When the gas-phase dissociative ionization e⁻ + GaCl(OEt) → GaCl⁺ + OEt + 2 e⁻ is calculated with B2GP-PLYP-D3(BJ)//ωB97X-D3(BJ) (remark: not checked against measurements; a structure keeps a stray imaginary mode), the minimum energy thermochemically required for the reaction at 0 K is 11.38 eV.
We ran CCSD(T)//ωB97X-D3(BJ) on dissociative electron capture by gaseous SO2Cl to give SOCl + O⁻ (remark: not checked against measurements) and found that its minimum energy thermochemically required for the reaction at 0 K is 2.20 eV.
When the reaction BCl3(g) + e⁻ → BCl2⁻(g) + Cl(g) is calculated with r2SCAN-D4//ωB97X-D3(BJ) (remark: not checked against measurements), the minimum energy thermochemically required for the reaction at 0 K is 3.85 eV.
When dissociative electron capture by BaO to give Ba + O⁻ in the gas phase is calculated with CCSD(T)//ωB97X-D3(BJ) (remark: not checked against measurements), the minimum energy thermochemically required for the reaction at 0 K is 4.16 eV.
We ran ωB97M-V//ωB97X-D3(BJ) on the gas-phase dissociative electron attachment e⁻ + Zn(SH)2 → Zn(SH)⁻ + SH (remark: not checked against measurements) and found that its minimum energy thermochemically required for the reaction at 0 K is 1.83 eV.
We ran PBE0-D3(BJ)//ωB97X-D3(BJ) on the gas-phase ion-pair formation e⁻ + Et2S2 → CH3CHSSCH2CH3⁺ + H⁻ + e⁻ (parent molecule: diethyl disulfide) (remark: not checked against measurements) and found that its minimum energy thermochemically required for the reaction at 0 K is 9.71 eV.
We ran B2GP-PLYP-D3(BJ)//ωB97X-D3(BJ) on the gas-phase ion-pair formation e⁻ + SnMe3(Me-amd) → SnMe3⁺ + Me-amd⁻ + e⁻ (Me-amd: N,N'-dimethylacetamidinato) (remark: not checked against measurements) and found that its minimum energy thermochemically required for the reaction at 0 K is 7.80 eV.
When the gas-phase dissociative ionization e⁻ + SiHF3 → SiF3⁺ + H + 2 e⁻ is calculated with CCSD(T)//ωB97X-D3(BJ) (remark: not checked against measurements), the minimum energy thermochemically required for the reaction at 0 K is 13.37 eV.
We ran B2GP-PLYP-D3(BJ)//ωB97X-D3(BJ) on the gas-phase dissociative electron attachment e⁻ + VOF3 → VOF2 + F⁻ (remark: not checked against measurements) and found that its minimum energy thermochemically required for the reaction at 0 K is 1.89 eV.
We ran ωB97M-V//ωB97X-D3(BJ) on the dissociative (e,2e) reaction of gas-phase SbH2(NH2) leading to neutral SbH(NH2) and the H⁺ ion (remark: not checked against measurements) and found that its minimum energy thermochemically required for the reaction at 0 K is 16.12 eV.
When the gas-phase dissociative ionization e⁻ + TaCl2(OEt) → TaCl(OEt)⁺ + Cl + 2 e⁻ is calculated with r2SCAN-D4//ωB97X-D3(BJ) (remark: not checked against measurements; a ground state's spin is unsure), the minimum energy thermochemically required for the reaction at 0 K is 11.79 eV.
When the gas-phase dissociative electron attachment e⁻ + IrI4 → IrI3⁻ + I is calculated with ωB97M-V//ωB97X-D3(BJ) (remark: not checked against measurements; a ground state's spin is unsure), the minimum energy thermochemically required for the reaction at 0 K is -2.12 eV.